InGaSe₂ (P3̄m1, No. 164) / PBE+D3(BJ) / frequency of the lowest Γ-point optical mode (negative values denote imaginary frequencies) 18.15 1/cm
TaNb₂N₃ (P6̄m2, No. 187), (112̄0) surface plane, 7.3 Å slab / DFT-PBEsol / mean nearest-neighbor separation 2.127 Å / slab thickness d between the centres of the outermost atoms 5.688 Å / shortest nearest-neighbor distance 2.032 Å
orthorhombic ruthenium diboride, (100) surface plane, 4.3 Å slab / DFT-PBEsol / γ_surf 3.1 J/m2
In₅Al₃P₂Sb₆ (Pm, No. 6) / PET-OMat-S (machine-learned potential) / bulk modulus B0 45 GPa
layered LiTiO2 (R-3m), Bi substituting for Ti, 14.3% Bi / DFT-PBE (remark: doubtful) / N(E) within ~0.4 eV of EF 0.422 states/eV per atom
In₃GaSe₂S₂ (P3m1, No. 156), Pb_{Ga} defect, (0001)-oriented, in-plane biaxial strain of -3%, 1 of 4 sites doped / LAK / calculated occupied-unoccupied gap 0.000 eV
Hg₂Zn₃S₄Se (Imm2, No. 44), (010) surface plane, 5.9 Å slab / SCAN (remark: doubtful: it includes the strain energy of another functional's geometry) / γ_surf 0.4 J/m2
RuIrNiSi₆ (Imm2, No. 44), (100) surface plane, 3.9 Å slab / DFT-PBEsol / mean nearest-neighbor separation 2.333 Å / slab thickness d between the centres of the outermost atoms 2.084 Å / shortest nearest-neighbor distance 2.317 Å
Al5In3N8 (Cm) / PET-OMat-S (machine-learned potential) / enthalpy of mixing ΔH_mix from the P63mc end members InN and AlN 55.41 meV atom⁻¹
Ni3InBi (P-6m2), Ga substituting for In, 1 in 6 / TPSS (remark: doubtful: it includes the strain energy of another functional's geometry) / substitution energy -0.1 eV
ZnSnO3 (R32) / DFT-PBE / electron effective mass m* 0.17 m_e
RuIr3O8 (Cmmm), neutral Ru-on-Ir antisite (site 1 of 2), 24-atom cell, from the pure elements / SCAN (remark: doubtful: it includes the strain energy of another functional's geometry) / formation enthalpy -0.9 eV
Si4Ge3C (P-42m), neutral Ge vacancy (site 2 of 2), under -3% of biaxial strain in the (001) plane, 32-atom cell / DFT-PBEsol / N(E) within ~0.4 eV of EF 0.259 states/eV per atom
hafnium oxysulfide (P2₁3, No. 198), As_{S} defect, substituted fraction x = 1/8 / DFT-PBEsol / calculated largest energy gap near the Fermi level 1.736 eV / calculated occupied-unoccupied gap 0.000 eV
Sb2O2BrI (P4mm), sheet, 1 layer / hybrid DFT (HSE06) / calculated Eg 1.9 eV
Al₂AsP (P4̄m2, No. 115) / GFN1-xTB (tight binding) / frequency of the highest optical mode at Γ in the computed cell 389.3 1/cm / enthalpy of mixing ΔH_mix from the F4̄3m end members AlP and AlAs -28.21 meV atom⁻¹
Mo₂S₃Se (Cm, No. 8), ultrathin sheet, layer count 2 / PBE+D3(BJ) / cleavage energy Ecl 0.6 J/m2
Sc4AlInN6 (C2) / B3LYP / calculated largest energy gap near the Fermi level 2.656 eV / calculated occupied-unoccupied gap 2.656 eV
In₈P₃As₂Sb₃ (Pm, No. 6) / DFT (LDA) / calculated occupied-unoccupied gap 0.000 eV
TiSeTe (R3m, No. 160) / DFT (LDA) (remark: doubtful: it includes the strain energy of another functional's geometry) / formation energy -0.8 eV atom⁻¹
BaPbTi₂O₆ (P4mm, No. 99) / PBE+U (remark: doubtful: it includes the strain energy of another functional's geometry) / enthalpy of mixing ΔH_mix from the P4mm end members PbTiO₃ and BaTiO₃ 7.012 meV atom⁻¹
In₄AlP₄As (Cm, No. 8) / DFT (LDA) / V/N 24 A^3/atom
Mg6SiSnGe (Imm2) / MACE-MPA-0+D3(BJ) (machine-learned potential) / transverse sound velocity vt of the polycrystalline aggregate 3.163 km s⁻¹ / elastic-constant Debye temperature TD 373.9 K
HfZrSn2S8 (P3m1), neutral H interstitial, 36-atom cell / PBE+D3(BJ) / largest displacement magnitude among host-lattice atoms 0.201 Å
MgCdAl₄O₈ (F4̄3m, No. 216) / DFT-PBEsol / electron effective mass m* 0.34 m_e
CsCl-type LuIr, V_{Ir}⁰ defect, 32-atom supercell / DFT-PBEsol (remark: doubtful: the average over energy may be far from the value at the Fermi level itself, and can even change the other way) / N(E) within ~0.4 eV of EF 0.426 states/eV per atom
Sn₃Ge₄Si₅ (P3m1, No. 156), V_{Si}⁰ defect (site 4 of 5), 36-atom host supercell, chemical potentials taken from the elemental phases / PET-OMat-S (machine-learned potential) / formation enthalpy 2.9 eV
RuCuAl₂ (Cmme, No. 67), (110) surface plane, 4.3 Å slab / DFT-PBE (remark: doubtful: it includes the strain energy of another functional's geometry) / γ_surf 1.6 J/m2
beta-gallium mononitride, (110) surface plane, 9.5 Å slab / HSE06@PBE / VBM depth below vacuum 6.6 eV; vs observed: GaN (P63mc): ionisation energy = 7.5 eV (p-type; sum of electron affinity and band gap)
tin monocarbide (P6₃mc, No. 186), (101̄0) surface plane, 12.3-Å-thick slab passivated with hydrogen / HSEsol / EA 2.5 eV
K₄Sn₅Si₇P₁₂ (Pm, No. 6) / PET-OMAD-S (machine-learned potential) / V/N 24 A^3/atom
defect chalcopyrite cadmium selenogallate (I4̄, No. 82), V_{Se}⁰ defect, 35-atom supercell / HSE06@PBE / calculated largest energy gap near the Fermi level 2.335 eV / calculated occupied-unoccupied gap 2.335 eV; vs observed: undoped CdGa2Se4 (defect chalcopyrite, I-4): band gap = 2.43 eV (298 K)